First-principles data

bare bixbyite Y2O3(111), ligand transfer O* + Hacnac → O-H* + acnac* (acnac = 4-iminopent-2-en-2-olate), which hands acnac to a top Y atom (originally bonded to 5 O), 1.94 nm² cell
functional: r2SCAN+rVV10
N-Y separation at the saddle point (bond formed in the reaction): 4.30 Å
H-O separation at the saddle point (bond formed in the reaction): 1.37 Å
hydrogen-nitrogen distance in the transition-state geometry, for the bond that breaks: 1.16 Å
lower bound on the magnitude of the transition-state imaginary frequency: 446 1/cm